Calculations on ZnNiSb2 in P-3m1 with r2SCAN meta-GGA yield a volume per atom of 19.7 Å³/atom.

Calculations on YSc3As3S in Amm2 with DFT-LDA (remark: doubtful: it includes the strain energy of another functional's geometry) yield an E_f of -1.73 eV per atom.

With r2SCAN meta-GGA, we obtain for Rb2MgGeTe4 in I-42m a lowest zone-centre optic mode frequency (negative when imaginary) of 48.85 cm-1.

With r2SCAN meta-GGA, we obtain for Co3PtN in Pm-3m a lattice parameter a of 3.790 angstrom, a crystal density of 11.77 g/cm^3, an average nearest-neighbor distance of 2.052 angstrom, a d_min(Co–first shell) of 1.895 angstrom and a longest Co–neighbour distance in the first coordination sphere of 1.895 angstrom.

Calculations on Nb4Mo3Ir in Pmmm with DFT-LDA yield a calculated energy gap of 0.00 eV.

With HSE06 hybrid DFT, we obtain for Ti4Pt4Sn3Si in Amm2 a calculated lowest direct bandgap of 1.306 eV.

With DFT (PBEsol), we obtain for W2Ta2C3 in C2/m a lowest zone-centre optic mode frequency (negative when imaginary) of 113.7 cm-1.

Calculations on PdRh2 in I4/mmm with DFT-LDA yield a density of states within about 0.2 eV of the Fermi energy of 1.672 states/eV per atom, a ⟨v_F⟩ of 3.580 10⁵ m/s, a direction-averaged Drude plasma frequency of 7.549 eV, a free-carrier plasma energy in the ab plane of 7.689 eV, an unscreened plasma frequency along c of 7.260 eV and a directionally averaged resistivity–mean free path product of 3.871 10⁻¹⁶ Ω m².